| formula | symmetry | case | functional | remark | result |
|---|---|---|---|---|---|
| CCoCr2Ir | C2/m, no. 12 | - | vdW-DF-C09 | - | density of states within about 0.4 eV of the Fermi level 0.988 states/eV per atom |
| CoCu10Ru | Cm, no. 8 | - | r2SCAN | - | density of states within about 0.4 eV of the Fermi level 0.522 states/eV per atom; spin polarisation near the Fermi level -19.65 %; shear modulus (Hill average) 52.98 GPa; Young's modulus (Hill average) 144.0 GPa; largest spin moment on one atom 1.921 μB; energy of mixing from CoCu5 and RuCu5 in the Amm2 structure 5.599 meV/atom |
| CuIr4La2P3 | P-4m2, no. 115 | - | r²SCAN-L | - | density of states within about 0.4 eV of the Fermi level 0.430 states/eV per atom |
| Mo3VSe8 | Pmm2 | S substituting for Se (site 2 of 4), 6.25% S | GFN1-xTB (tight binding) | doubtful: it relaxed to a cell whose proportions differ from the given one's by over 8% | density of states within about 0.4 eV of the Fermi level 0.549 states/eV per atom |
| B2MgRu2 | P4/mbm, no. 127 | cobalt substitutional on ruthenium (Co_Ru), 1/12 substitution | r²SCAN+rVV10 | - | density of states within about 0.4 eV of the Fermi level 0.347 states/eV per atom |
| ordered In2.5Ga0.5S4 | I-4, no. 82 | neutral sulfur vacancy defect (Vac_S) (next to 1 Ga and 3 In), 28-site supercell | PBEsol | - | density of states within about 0.4 eV of the Fermi level 0.194 states/eV per atom |
| Al3CuGe2InMg2 | Amm2, no. 38 | - | r2SCAN | - | density of states within about 0.4 eV of the Fermi level 0.294 states/eV per atom; energy of mixing from Mg3CuAl3Ge2 and In3CuAl3Ge2 in the P-62m structure 17.76 meV/atom |
| Pt5SiBi | P4/mmm | - | HSE06 | doubtful: the average over energy may be far from the value at the Fermi level itself, and can even change the other way | density of states within about 0.4 eV of the Fermi level 0.368 states/eV per atom |
| Fe2Si | P-3m1, no. 164 | - | r2SCAN | doubtful | density of states within about 0.4 eV of the Fermi level 0.422 states/eV per atom; spin polarisation near the Fermi level 39.41 %; largest spin moment on one atom 2.761 μB |
| As3W2 | C2/m, no. 12 | iridium substitutional on tungsten (Ir_W) (8-fold site), 1/12 substitution | BLYP | - | density of states within about 0.4 eV of the Fermi level 0.392 states/eV per atom |
| ordered Si3.5Ge1.5C2 | P1, no. 1 | neutral silicon vacancy defect (Vac_Si) (site 5 of 7), 28-site supercell | MS0 | - | density of states within about 0.4 eV of the Fermi level 0.133 states/eV per atom |
| AlCV2 MAX phase | P63/mmc, no. 194 | - | optPBE-vdW | - | density of states within about 0.4 eV of the Fermi level 0.592 states/eV per atom |
| Cu2Pd8Pt | C2/m, no. 12 | - | r2SCAN | - | density of states within about 0.4 eV of the Fermi level 1.311 states/eV per atom |
| MoSe8Ti2Zr | - | sulfur substitutional on selenium (S_Se) (next to 1 Mo and 2 Ti) in a sheet, 1/16 substitution | HSE06 | - | density of states within about 0.4 eV of the Fermi level 0.162 states/eV per atom; spin polarisation near the Fermi level 70.69 %; net spin moment of the cell 4.219 μB; largest spin moment on one atom 1.840 μB |
| ZrPtSe2Te2 | P-3m1 | neutral Se-on-Te antisite, 24-atom cell | HISS | - | density of states within about 0.4 eV of the Fermi level 0.147 states/eV per atom |
| Au5SnY6 | Cmmm, no. 65 | neutral yttrium vacancy defect (Vac_Y) (next to 7 Au, 1 Sn and 6 Y), 36-site supercell | optPBE-vdW | - | density of states within about 0.4 eV of the Fermi level 0.650 states/eV per atom |